Calculated properties

Formula; System; Theory; Remark; ZPE correction to the forward barrier (H) [eV]; Zero-point energy contribution to the forward reaction barrier for deuterium [eV]; ΔZPE of the reverse barrier with hydrogen [eV]; ΔE_ZPE,rev (D) [eV]; Reaction ZPE change, products minus reactants, with ¹H [eV]; ΔZPE of reaction for D [eV]
oxygen atom at a regular site near the amorphous Al2O3/amorphous InGaZnO4 interface; 1.2 Å into the amorphous Al2O3 from interface 1, total charge +1, reaction: O-H → H on another O, sought towards the channel's middle; r²SCAN; "one path at one site in one model; the products have a lower arrangement; only H's modes are counted; not checked against measurements"; -0.135; -0.096; -0.137; -0.097; 0.002; 0.001
O vacancy near the amorphous ZrO2/amorphous SiO2 interface; 0.8 Å into the amorphous SiO2 from interface 1, total charge +1, reaction: H in the O vacancy → the vacancy + H on a nearby anion; r²SCAN; "one path at one site in one model; only H's modes are counted; not checked against measurements"; -0.103; -0.073; -0.156; -0.110; 0.053; 0.037
O vacancy near the amorphous HfO2/amorphous InGaZn4O7 interface; 0.2 Å into the amorphous HfO2 from interface 1, total charge +1, reaction: H in the O vacancy → the vacancy + H on a nearby anion; r²SCAN; "one path at one site in one model; the products have a lower arrangement; a lower spin state wasn't relaxed; only H's modes are counted; not checked against measurements"; -0.071; -0.051; -0.199; -0.140; 0.127; 0.090
O vacancy in the vicinity of the a-InGaZnO4/a-SiO2 interface (model no. 2); 0.4 Å into the amorphous SiO2 from interface 1, total charge +2, reaction: H in the O vacancy + H on a nearby anion → the vacancy + H2; r²SCAN; "one path at one site in one model; the end is hardly a minimum; no saddle lies above both ends; only H's modes are counted, with one too many at the saddle; not checked against measurements"; -0.173; -0.123; 0.006; 0.004; -0.179; -0.127
O vacancy near the amorphous Al2O3/amorphous In3GaZn2O8 interface; 5.1 Å into the amorphous Al2O3 from interface 2, total charge +2, reaction: H in the O vacancy + H on a nearby anion → the vacancy + H2; r²SCAN; "one path at one site in one model; the H2 is bound to the site; an end point may not be fully relaxed; only H's modes are counted; not checked against measurements"; -0.127; -0.090; -0.041; -0.029; -0.087; -0.061
O vacancy near the amorphous HfO2/amorphous SiO2 interface; 5.5 Å into the amorphous HfO2 from interface 1, total charge 0, reaction: the O vacancy + H2 → 2 H on its cations; r²SCAN; "one path at one site in one model; only H's modes are counted; not checked against measurements"; -0.017; -0.012; -0.051; -0.036; 0.035; 0.025
DB_In (back bonds to 2 As + 1 O) near the Al2O3/InAs interface on the In-terminated (001) face of InAs; 0.7 Å into the InAs from interface 2, the lower cation-terminated (001) face of InAs against Al2O3, total charge 0, reaction: In• + H2 → In-H + H; r²SCAN; "one path at one site in one model; the released atom ends up bonded, not free; only H's modes are counted; not checked against measurements"; -0.190; -0.134; -0.072; -0.051; -0.118; -0.084
normal Si-Si bond in the near-interface region of SiO2 on (001)-oriented Si (model 3); 1.6 Å into the Si from interface 1, total charge 0, reaction: Si-Si + HF → Si-F + H-Si; r²SCAN; "one path at one site in one model; an end point may not be fully relaxed; only H's modes are counted; not checked against measurements"; -0.148; -0.105; -0.091; -0.064; -0.058; -0.041
threefold-coordinated Ge atom with one dangling bond and three Ge neighbours, near the interface between GeO2 and Ge(001); 1.5 Å into the Ge from interface 2, total charge +1, reaction: Ge-H + H on an anion → bare Ge + H2; r²SCAN; "one path at one site in one model; a higher saddle may be missing; the reactants have a lower arrangement; a lower spin state wasn't relaxed; only H's modes are counted; not checked against measurements"; -0.142; -0.101; 0.034; 0.024; -0.177; -0.125
O vacancy near the amorphous HfO2/amorphous In2O3 interface; 0.6 Å into the amorphous In2O3 from interface 1, total charge +1, reaction: H in the O vacancy → the vacancy + H on a nearby anion; r²SCAN; "one path at one site in one model; the products have a lower arrangement; only H's modes are counted; not checked against measurements"; -0.069; -0.049; -0.191; -0.135; 0.122; 0.087
an N dangling bond (backed by two Si) near the interface of nitrided SiO2 on Si0.75Ge0.25(110) strained to Si; 0.3 Å into the amorphous SiO2 from interface 2, total charge 0, reaction: N• + H2 → N-H + H; r²SCAN; "one path at one site in one model; the released atom ends up bonded, not free; the reactants have a lower arrangement; only H's modes are counted; not checked against measurements"; -0.097; -0.068; -0.237; -0.168; 0.141; 0.100
regular B-N bond near the interface of h-BN on monolayer WSe2; 1.9 Å into the h-BN from interface 1, total charge 0, reaction: among the atoms of B-N + H2, a step that breaks H-H and forms B-H and N-H; r2SCAN+rVV10; "one path at one site in one model; a more direct path may be much lower; may include a change elsewhere in the stack; only H's modes are counted; not checked against measurements"; 0.014; 0.010; -0.155; -0.110; 0.169; 0.120